At the HSEsol level, ordered Ga<sub>0.5</sub>Al<sub>0.5</sub>P<sub>0.25</sub>Sb<sub>0.25</sub>As<sub>0.5</sub> (#6) shows a ΔE<sub>mix</sub> vs. Pmm2 Ga<sub>2</sub>Al<sub>2</sub>PAs<sub>3</sub> and Pmm2 Ga<sub>2</sub>Al<sub>2</sub>PSb<sub>3</sub> of 18.33 meV atom⁻¹.